Computed values

SevenNet-0 (machine-learned potential) gives Mg2Zn3O5 (R3m) an elastic stiffness constant C44 of 34.97 GPa, a Poisson's ratio (Hill) of 0.350, an isotropic aggregate VP of 6.361 km s⁻¹, a polycrystalline shear wave velocity of 3.052 km s⁻¹ and a Debye temperature derived from elastic moduli of 441.8 K. MACE-MPA-0 (machine-learned potential) predicts that YSc2InN4 (No. 123) has an elastic stiffness constant C44 of 133.7 GPa, a Poisson's ratio (Hill) of 0.219, an isotropic aggregate VP of 7.837 km s⁻¹, a polycrystalline shear wave velocity of 4.700 km s⁻¹ and a Debye temperature derived from elastic moduli of 661.8 K. SevenNet-0 (machine-learned potential) predicts that YGaAl2O6 (No. 146) has an elastic stiffness constant C44 of 75.91 GPa, a Poisson's ratio (Hill) of 0.306, an isotropic aggregate VP of 7.531 km s⁻¹, a polycrystalline shear wave velocity of 3.984 km s⁻¹ and a Debye temperature derived from elastic moduli of 608.4 K. DFT-LDA gives Ge2Al2Te5 (No. 164) an elastic stiffness constant C44 of 13.31 GPa and a Poisson's ratio (Hill) of 0.286. PET-OMAD-S (machine-learned potential) predicts that HfTiRuN3 (P3m1) has an elastic stiffness constant C44 of 159.6 GPa, a Poisson's ratio (Hill) of 0.253, an isotropic aggregate VP of 6.756 km s⁻¹, a polycrystalline shear wave velocity of 3.886 km s⁻¹ and a Debye temperature derived from elastic moduli of 595.4 K. PET-OMAD-S+D3(BJ) (machine-learned potential) predicts that ordered In0.5Ga0.5Se0.5Te0.5 (No. 160) has an elastic stiffness constant C44 of 16.23 GPa. PET-OMat-S (machine-learned potential) predicts that PdNi3Si2 (No. 164) has an elastic stiffness constant C44 of 59.51 GPa. MACE-MPA-0 (machine-learned potential) gives WZrC2 (P3m1) an elastic stiffness constant C44 of 60.36 GPa. SevenNet-0 (machine-learned potential) gives Ca2AlTaO6 (No. 123) an elastic stiffness constant C44 of 81.46 GPa. SevenNet-l3i5 (machine-learned potential) gives SrHfI2 (No. 164) an elastic stiffness constant C44 of 29.12 GPa, a Poisson's ratio (Hill) of 0.267, an isotropic aggregate VP of 3.297 km s⁻¹, a polycrystalline shear wave velocity of 1.858 km s⁻¹ and a Debye temperature derived from elastic moduli of 199.1 K. MACE-MPA-0 (machine-learned potential) predicts that Ba2LaCu2NbO8 (No. 123) has an elastic stiffness constant C44 of 42.39 GPa, a Poisson's ratio (Hill) of 0.284, an isotropic aggregate VP of 5.542 km s⁻¹, a polycrystalline shear wave velocity of 3.042 km s⁻¹ and a Debye temperature derived from elastic moduli of 417.9 K. EAM (force field) gives WAg3 (No. 139) (remark: doubtful: it relaxed to a cell whose proportions differ from the given one's by over 8%) an elastic stiffness constant C44 of 60.98 GPa, a Poisson's ratio (Hill) of 0.360, an isotropic aggregate VP of 3.809 km s⁻¹, a polycrystalline shear wave velocity of 1.782 km s⁻¹ and a Debye temperature derived from elastic moduli of 231.2 K. SevenNet-0+D3(BJ) (machine-learned potential) gives ordered Mg0.4Cd0.2Zn0.4O (No. 160) an elastic stiffness constant C44 of 23.93 GPa, a Poisson's ratio (Hill) of 0.379, an isotropic aggregate VP of 5.808 km s⁻¹, a polycrystalline shear wave velocity of 2.567 km s⁻¹ and a Debye temperature derived from elastic moduli of 367.8 K. MACE-MPA-0+D3(BJ) (machine-learned potential) predicts that ordered GaSe0.5S0.5 (No. 156) has an elastic stiffness constant C44 of 11.48 GPa. PET-OMAD-S+D3(BJ) (machine-learned potential) predicts that Ga3As2Sb (No. 119) has an elastic stiffness constant C44 of 46.60 GPa, a Poisson's ratio (Hill) of 0.271, a Vickers hardness (empirical model) of 5.205 GPa, an isotropic aggregate VP of 4.428 km s⁻¹, a polycrystalline shear wave velocity of 2.480 km s⁻¹ and a Debye temperature derived from elastic moduli of 285.9 K. PET-MAD-S 1.6 (machine-learned potential) predicts that Sc2InAlN4 (R3m) has an elastic stiffness constant C44 of 131.1 GPa, a Poisson's ratio (Hill) of 0.230, an isotropic aggregate VP of 8.540 km s⁻¹, a polycrystalline shear wave velocity of 5.056 km s⁻¹ and a Debye temperature derived from elastic moduli of 753.5 K.